{"formula": "MgO", "sg": "Fm-3m", "case": "temperature: 300, grain: 2", "xc": "r2SCAN", "lattice thermal conductivity along the most conductive direction at 300 K (BTE, r2SCAN) [W m⁻¹ K⁻¹]": 58.12, "isotopically pure average lattice thermal conductivity at 300 K (r2SCAN, BTE) [W m⁻¹ K⁻¹]": 66.31, "four-phonon contribution to the total scattering rate of heat-carrying phonons at 300 K (BTE, r2SCAN) [%]": 10.3, "thermal-conductivity-weighted median phonon mean free path at 300 K from r2SCAN BTE calculations [nm]": 43.5, "lattice thermal conductivity along the a axis at 300 K from the Boltzmann transport equation with r2SCAN [W m⁻¹ K⁻¹]": 58.12, "lattice contribution to the thermal conductivity along b at 300 K (Boltzmann transport, r2SCAN meta-GGA) [W m⁻¹ K⁻¹]": 58.12, "measured": "thermal conductivity = 36 W/(m K) (approximate value)"}
{"formula": "GaSbO4", "sg": "Cmmm", "xc": "r2SCAN", "lattice thermal conductivity along the most conductive direction at 300 K (BTE, r2SCAN) [W m⁻¹ K⁻¹]": 44.16}
{"formula": "MnGe3O8", "sg": "Cmmm", "case": "temperature: 300", "xc": "r2SCAN", "remark": "without scattering by spins", "lattice thermal conductivity along the most conductive direction at 300 K (BTE, r2SCAN) [W m⁻¹ K⁻¹]": 51.88, "isotopically pure average lattice thermal conductivity at 300 K (r2SCAN, BTE) [W m⁻¹ K⁻¹]": 41.87, "lattice thermal conductivity along the a axis at 300 K from the Boltzmann transport equation with r2SCAN [W m⁻¹ K⁻¹]": 36.18, "lattice contribution to the thermal conductivity along b at 300 K (Boltzmann transport, r2SCAN meta-GGA) [W m⁻¹ K⁻¹]": 32.31, "lattice thermal conductivity along [001] at 300 K obtained by solving the BTE with r2SCAN force constants [W m⁻¹ K⁻¹]": 51.88}
{"formula": "BaZn2N2", "sg": "I41/amd", "case": "temperature: 300", "xc": "r2SCAN", "lattice thermal conductivity along the most conductive direction at 300 K (BTE, r2SCAN) [W m⁻¹ K⁻¹]": 4.73, "isotopically pure average lattice thermal conductivity at 300 K (r2SCAN, BTE) [W m⁻¹ K⁻¹]": 3.99, "four-phonon contribution to the total scattering rate of heat-carrying phonons at 300 K (BTE, r2SCAN) [%]": 14.3, "thermal-conductivity-weighted median phonon mean free path at 300 K from r2SCAN BTE calculations [nm]": 13.6, "lattice thermal conductivity along the a axis at 300 K from the Boltzmann transport equation with r2SCAN [W m⁻¹ K⁻¹]": 4.73, "lattice contribution to the thermal conductivity along b at 300 K (Boltzmann transport, r2SCAN meta-GGA) [W m⁻¹ K⁻¹]": 4.73}